Ni₄Pt₃Co₂Mn₃ (P2/m, No. 10), +3.38% [100]/[010] shear strain; PET-OMat-S (machine-learned potential); E(ε) − E(0): 4.673 meV atom⁻¹; shearing stress: 3.476 GPa
Ni₄RhFe (Amm2, No. 38), under biaxial strain of +2% in the (001) plane, other dimensions fixed; PET-OMat-S (machine-learned potential); E(ε) − E(0): 11.77 meV atom⁻¹; half-trace of the in-plane stress tensor (compression negative): 7.859 GPa
AgAuPt₇Pd₂ (Cm, No. 8), ε_biax = +1% in the (010) plane; EAM (force field); E(ε) − E(0): 1.788 meV atom⁻¹; half-trace of the in-plane stress tensor (compression negative): 1.847 GPa
CdCu₂SiS₂Se₂ (C2, No. 5), +1.5% [100]/[010] shear strain; PET-OMat-S (machine-learned potential); E(ε) − E(0): 0.544 meV atom⁻¹; shearing stress: 0.560 GPa
layered perovskite MoSr₂O₄, uniaxial ε_[001] = +2%, ε⊥ = 0; CHGNet 0.3.0 (machine-learned potential); E(ε) − E(0): 3.032 meV atom⁻¹; longitudinal stress in uniaxial tension (+) or compression (−): 3.158 GPa
Ge₇C (P4̄3m, No. 215), ε_biax = +1.6% in the (111) plane; CHGNet 0.3.0 (machine-learned potential); E(ε) − E(0): 1.355 meV atom⁻¹; half-trace of the in-plane stress tensor (compression negative): 0.825 GPa
Zn₄NiZr₅ (P4/mmm, No. 123), under biaxial strain of +1.6% in the (001) plane, other dimensions fixed; r2SCAN; E(ε) − E(0): 6.551 meV atom⁻¹; half-trace of the in-plane stress tensor (compression negative): 3.734 GPa
MoV₂O₈ (Cmm2, No. 35), under uniaxial strain of +1.5% in the [100] direction; r2SCAN; E(ε) − E(0): 2.185 meV atom⁻¹; longitudinal stress in uniaxial tension (+) or compression (−): 3.609 GPa
Ga₂CuIr₂FeTi₂ (P4̄m2, No. 115), ε_biax = -1.5% in the (001) plane; MACE-MPA-0 (machine-learned potential); E(ε) − E(0): 3.092 meV atom⁻¹; half-trace of the in-plane stress tensor (compression negative): -2.141 GPa
Ga4AlAs2Sb3 (Imm2), -2% biaxial strain in the (100) plane; r2SCAN; E(ε) − E(0): 9.304 meV atom⁻¹; half-trace of the in-plane stress tensor (compression negative): -2.782 GPa
Sn2GeSeTe2 (P3m1), -1% biaxial strain in the (0001) plane; PBEsol; E(ε) − E(0): 1.422 meV atom⁻¹; half-trace of the in-plane stress tensor (compression negative): -0.790 GPa
Mn2Rh3Sb (P-3m1), -1.5% biaxial strain in the (0001) plane; PET-OMat-S (machine-learned potential); E(ε) − E(0): 6.670 meV atom⁻¹; half-trace of the in-plane stress tensor (compression negative): -4.765 GPa